First-principles data

α-Ga2O3 (R-3c) doped with Ti on 6.25% of the Ga sites (2.6×10²¹ cm⁻³), neutral-dopant supercell, cell held at the pristine r2SCAN lattice, point symmetry 1 at the site, spin-orbit coupling omitted by TASK on r2SCAN geometries (remark: not checked against measurements; another form is close in energy, and other methods may prefer it) -> Ti character at the bottom of the conduction band 0.7 %, exchange splitting of the conduction band minimum (minority minus majority spin) 0.031 eV